First-principles data

NaBa3Ru2O9 (P-3m1), neutral sodium-on-barium antisite defect (site 1 of 2), 30 atoms per supercell; rMS-RPBEl; density of states within about 0.4 eV of the Fermi energy 0.601 states/eV per atom
Pt4AuZn10 (C2/m), neutral zinc interstitial, 45 atoms per supercell; r2SCAN; density of states within about 0.4 eV of the Fermi energy 0.317 states/eV per atom
CaLa2Cu2Al7 (C2/m), neutral copper-on-lanthanum antisite defect, 36 atoms per supercell; PBEsol; density of states within about 0.4 eV of the Fermi energy 0.428 states/eV per atom
TaPt (P4/nmm), Pd substituting for Pt, 1 in 16; HSE06; density of states within about 0.4 eV of the Fermi energy 0.350 states/eV per atom
NbO (Pm-3m); LDA (VWN); density of states within about 0.4 eV of the Fermi energy 0.410 states/eV per atom
Ti2ZrMoC4 (R3m), neutral molybdenum-on-zirconium antisite defect, 32 atoms per supercell; PBEsol; density of states within about 0.4 eV of the Fermi energy 0.333 states/eV per atom
Sr2MgIr3Sb4 (P-4m2), neutral strontium vacancy defect, 30 atoms per supercell; HSE06; density of states within about 0.4 eV of the Fermi energy 0.445 states/eV per atom
PdAg2GaF6 (P-1); PBEsol (remark: doubtful: the average over energy may be far from the value at the Fermi level itself, and can even change the other way); density of states within about 0.4 eV of the Fermi energy 0.281 states/eV per atom
Sr3Pd7In2 (R-3m), barium atom occupying a strontium lattice site (20-fold site), 1 out of 12; rMS-RPBEl; density of states within about 0.4 eV of the Fermi energy 0.427 states/eV per atom
InNiSb (F-43m), neutral Sb vacancy, 24-atom cell; SG4; density of states within about 0.4 eV of the Fermi energy 0.410 states/eV per atom
Fe4Co2SnSi (P-4m2); r2SCAN; density of states within about 0.4 eV of the Fermi energy 0.597 states/eV per atom; spin polarization near EF -33.94 %; maximum site-projected spin moment 2.888 μB
V2AuS4 (Imm2); LDA; density of states within about 0.4 eV of the Fermi energy 0.599 states/eV per atom
TaWS3Te (P1), neutral tungsten-on-tantalum antisite defect (6-fold site), 24 atoms per supercell; LDA; density of states within about 0.4 eV of the Fermi energy 0.390 states/eV per atom
V5S4 (I4/m), nickel atom occupying a vanadium lattice site (7-fold site), 1 out of 15; BLYP; density of states within about 0.4 eV of the Fermi energy 0.629 states/eV per atom
ZrIr3B4 (P63/m); PBEsol; density of states within about 0.4 eV of the Fermi energy 0.277 states/eV per atom
Ni2Ge (P63/mmc), Ta substituting for Ge, 16.7% Ta; HSE06; density of states within about 0.4 eV of the Fermi energy 0.299 states/eV per atom